First-principles data

vacant Si site near the SiO2/4H-SiC interface, SiO2 on both polar faces, 6.4 Å into the 4H-SiC from interface 2, the C face, (000-1), of 4H-SiC against SiO2, at a site bonded to 4 C by r2SCAN (remark: one site in one model; the defect moves or rebonds away from this site; the same calculation in HSE06 missed its lab check) -> defect level (+2/+1) above EV of 4H-SiC 0.90 eV, defect level (+1/-1) above EV of 4H-SiC 1.44 eV